Calculated properties

Crystal & Symmetry & System & Theory & Remark & Result \\
\hline
orthorhombic Sn$_2$Sc$_3$Zr$_3$ & Fmmm, no. 69 & - & SCAN & - & near-Fermi-level density of states (DOS, window half-width ≈ 0.4 eV) 1.170 states/eV per atom \\
tetragonal Mo$_2$W$_5$Nb & I4/mmm, no. 139 & Sc at the Nb position, 1 in 4 & r²SCAN+rVV10 & - & near-Fermi-level density of states (DOS, window half-width ≈ 0.4 eV) 0.417 states/eV per atom \\
monoclinic In$_2$Ba$_6$O & P2$_1$/c, no. 14 & neutral Ba vacancy (site 2 of 3), 36-atom cell & DFT-PBEsol & - & near-Fermi-level density of states (DOS, window half-width ≈ 0.4 eV) 0.981 states/eV per atom \\
trigonal ZnCaGe & P31m, no. 157 & - & DFT-PBEsol & - & near-Fermi-level density of states (DOS, window half-width ≈ 0.4 eV) 0.156 states/eV per atom \\
MoCoGe & Pnma & (001) surface, 13.9 Å film & SCAN+rVV10 & - & work function Φ 4.53 eV \\
monoclinic La$_6$GeSe$_5$ & C2/m, no. 12 & (010)-oriented surface, 12.8 Å film & DFT-r2SCAN & - & calculated band-gap energy 0.00 eV \\
tetragonal Al$_6$Ni$_3$CuPt$_6$ & I4mm, no. 107 & - & PET-OMat-S (machine-learned potential) & - & K$_0$ 156 GPa \\
monoclinic AgMo$_7$ & C2/m, no. 12 & Zn at the Ag position, 1 in 4 & WC & doubtful: it includes the strain energy of another functional's geometry & substitution energy -1.38 eV \\
monoclinic Zn$_3$MgS$_2$Te$_2$ & Pm, no. 6 & neutral Zn vacancy (site 2 of 3), 32-atom cell & rMS-RPBEl & - & calculated largest eigenvalue gap in the neighborhood of the Fermi level 1.485 eV; calculated E$_{gap}$ (HOMO-LUMO) 0.000 eV \\
monoclinic TaVO$_4$ & P2/c, no. 13 & neutral native Ta interstitial, 24-atom cell & r²SCAN+D3(BJ)-ATM & doubtful & total spin moment m$_s$ of the cell 7 μ_B; highest spin magnetic moment among all atomic sites 2.111 μ_B \\
trigonal Cu$_3$Ni$_6$Ru$_5$Co & P31m, no. 157 & - & DFT-PBEsol & - & net spin moment 0.10 μB per atom \\
ReTe2 & Pa-3 & - & rVV10 & doubtful: it includes the strain energy of another functional's geometry & heat of formation 0.33 eV per atom \\
rhombohedral VTi$_2$ScO$_6$ & R3, no. 146 & - & OFR2 & - & near-Fermi-level density of states (DOS, window half-width ≈ 0.4 eV) 0.390 states/eV per atom; spin polarisation near the Fermi level -41.35 %; highest spin magnetic moment among all atomic sites 2.152 μ_B \\
rhombohedral VTe$_2$ & R3m, no. 160 & - & r²SCAN+rVV10 & - & near-Fermi-level density of states (DOS, window half-width ≈ 0.2 eV) 0.230 states/eV per atom; average Fermi velocity 1.882 10⁵ m/s; spin polarisation near the Fermi level 72.05 %; highest spin magnetic moment among all atomic sites 1.247 μ_B \\
monoclinic Sn$_6$AsTe$_3$S$_2$ & C2/m, no. 12 & Ga at the Sn position (site 1 of 2), 1 in 18 & PET-OMAD-S (machine-learned potential) & - & substitution energy 0.27 eV \\
orthorhombic TaYN$_2$O & Pmc2$_1$, no. 26 & - & r²SCAN+D3(BJ) & - & cell volume per atom 12.9 Å³ per atom \\
orthorhombic LaScO3 & Pnma & Se substituting for O (4-fold site), 1 in 24 & r²SCAN+D3(BJ) & - & substitution energy 5.22 eV \\
hexagonal ZnPtSr & P$\bar{6}$m2, no. 187 & - & HSE12s+SOC & - & calculated band-gap energy 0.00 eV \\
RhNiP & P4/nmm & (100) surface, 3.5 Å film & r²SCAN+rVV10 & - & γ$_{surf}$ 2.05 J/m^2 \\
monoclinic Sn$_2$O$_3$ & C2/m, no. 12 & 2D sheet, 1 layer & DFT (LDA) & - & reciprocal of the direction-averaged inverse hole effective mass 0.955 mₑ \\
BaAgCuSb2 & - & (100) film, about 7 Å thick (on the ordered crystal's own axes), with Li for the outermost Cu & DFT-PBEsol & - & average distance from each atom to its closest neighbor 2.828 Å; thickness between the outermost atoms 5.400 Å; substituent–host NN distance in the slab 2.791 Å \\
Co2Te2ClBr & Pmm2 & - & PBEsol+SOC & - & highest spin magnetic moment among all atomic sites 0.005 μ_B \\
Pd5CdP & P4/mmm & Se substituting for P, 1 in 4 & DFT-HSE06 & - & substitution energy 1.15 eV \\
Li5AuO4 & C2/m & S substituting for O, 1 in 16 & DFT-HSE06 & - & calculated largest eigenvalue gap in the neighborhood of the Fermi level 3.500 eV; calculated E$_{gap}$ (HOMO-LUMO) 3.500 eV \\
rhombohedral GaGeSb & R$\bar{3}$m, no. 166 & - & SevenNet-l3i5 (machine-learned potential) & - & Hill-averaged shear modulus G$_H$ 17.73 GPa; E$_{VRH}$ 46.80 GPa; elastic constant C$_{11}$ 66.53 GPa; elastic constant C$_{12}$ 31.37 GPa; elastic constant C$_{13}$ 30.52 GPa; elastic constant C$_{33}$ 71.08 GPa \\
tetragonal BiPd$_6$Ti & P4/mmm, no. 123 & neutral Ti vacancy, 32-atom cell & DFT-r2SCAN & - & mean outward displacement of first-shell atoms from the defect site 0.016 Å; maximum host-atom displacement 0.118 Å \\
tetragonal AlAgBaGe$_2$ & I$\bar{4}$m2, no. 119 & - & HISS & - & near-Fermi-level density of states (DOS, window half-width ≈ 0.4 eV) 0.208 states/eV per atom \\
trigonal ZrHf$_4$S$_2$Se$_8$ & P3m1, no. 156 & neutral Se vacancy (site 5 of 8), 45-atom cell & rVV10 & - & calculated largest eigenvalue gap in the neighborhood of the Fermi level 0.211 eV; calculated E$_{gap}$ (HOMO-LUMO) 0.000 eV \\
ScZrZn2 & P4/mmm & - & DFT-HSE06 & - & calculated band-gap energy 0.00 eV \\
tetragonal La$_2$Mg & P4/mmm, no. 123 & (110)-oriented surface, 5.3 Å film & HSEsol & - & calculated band-gap energy 0.00 eV \\
Cs3TlGa2O6 & C2/m & - & DFT-HSE06 & - & calculated density 7.386 g/cc; average distance from each atom to its closest neighbor 2.317 Å; a-axis length 5.731 Å; b-axis length 9.932 Å; c lattice constant 6.893 Å; cell angle beta (conventional cell) 106.1 ° \\
Y4Ga3Al & Pmm2 & neutral Al interstitial, 32-atom cell, from the pure elements & DFT-PBEsol & doubtful: a label or description may not fit the structure that was computed & E$_f$ 0.67 eV \\